Calculations on a Ga atom (bonded to 4 O; 3.37 Å from the defect) at an O vacancy (charge +2; the missing O was bonded to 1 In, 1 Ga and 2 Zn; nearest metals In at 2.4 Å, Zn at 2.5 Å, Zn at 2.8 Å, Ga at 3.0 Å and Ga at 3.3 Å) in amorphous In-Ga-Zn-O (In:Ga:Zn = 1:3:2) with LAK on r2SCAN geometries (remark: such values missed their lab check; a learned potential made the glass) yield a quadrupole coupling C_Q of ⁷¹Ga of 14.7 MHz. With DFT-r2SCAN, we obtain for a Ga atom (bonded to 4 O; 3.71 Å from the defect) at an O vacancy holding two H (charge +2; as one H on metal and a hydroxyl; the missing O was bonded to 2 In, 1 Ga and 1 Zn; nearest metals Ga at 2.0 Å, In at 2.2 Å, Zn at 2.5 Å, In at 2.5 Å and Zn at 3.2 Å) in a-InGaZnO$_{4}$ (remark: such values missed their lab check; a learned potential made the glass) a quadrupole coupling C_Q of ⁷¹Ga of -20.5 MHz and a field-gradient asymmetry η of 0.62. With LAK on r2SCAN geometries, we obtain for a Ga atom (bonded to 5 O; 2.97 Å from the defect) at interstitial H (charge -1; as H on metal; nearest metals Ga at 1.5 Å, Ga at 2.9 Å, Ga at 2.9 Å, Ga at 3.0 Å and Ga at 3.0 Å) in a-Ga$_{2}$O$_{3}$ (remark: such values missed their lab check; a learned potential made the glass; usually not the lowest form at this charge; includes a lasting rearrangement of the glass) a quadrupole coupling C_Q of ⁷¹Ga of 17.7 MHz. With DFT-r2SCAN, we obtain for a Ga atom (bonded to 4 O; 3.69 Å from the defect) at an O vacancy holding two H (charge 0; as two H on metals; the missing O was bonded to 3 Ga; nearest metals Ga at 1.6 Å, Ga at 2.0 Å, Ga at 2.1 Å, Ga at 3.5 Å and Ga at 3.5 Å) in amorphous ternary oxide containing gallium and zinc in a mole ratio of 5 to 1 (remark: such values missed their lab check; a learned potential made the glass) a quadrupole coupling C_Q of ⁷¹Ga of 27.5 MHz and a field-gradient asymmetry η of 0.35.